DFT results

Within DFT-HSE06, PaNbO5 (space group Pbcm) is found to have a computed bandgap energy of 4.1 eV.

MgGeTeO6 (space group P4_2nm) was studied in DFT-HSE06, where its computed bandgap energy equals 3.2 eV.

Al4GeSiTe2 (space group I-4) was studied in r2SCAN+rVV10, where its computed bandgap energy equals 1.2 eV.

Within DFT-HSE06, Ba2SrAl6Si2O16 (space group C2) is found to have a computed bandgap energy of 5.9 eV.

MgBe4S5 (space group I-4) was studied in DFT-HSE06, where its computed bandgap energy equals 4.2 eV.

Within DFT-r2SCAN, ZrNi2B2C (space group P4/nmm) is found to have a computed bandgap energy of 0.0 eV.

YCo3O6 (space group C2/m) was studied in DFT-r2SCAN, where its computed bandgap energy equals 1.9 eV.

CsKAl2O4 (space group Pbca) was studied in DFT-HSE06, where its computed bandgap energy equals 5.9 eV.

Cs2Li2SnO4 (space group P-1) was studied in DFT-HSE06, where its computed bandgap energy equals 4.3 eV.

BeIn2SnAs2P2 (space group Fmm2) was studied in DFT-HSE06, where its computed bandgap energy equals 1.2 eV.

Zn8Si18O41(BO3)2 (space group C2) was studied in DFT-r2SCAN, where its computed bandgap energy equals 4.5 eV.

Within DFT-HSE06, In5Ta5O4(CN2)F20 (space group Cm) is found to have a computed bandgap energy of 4.1 eV.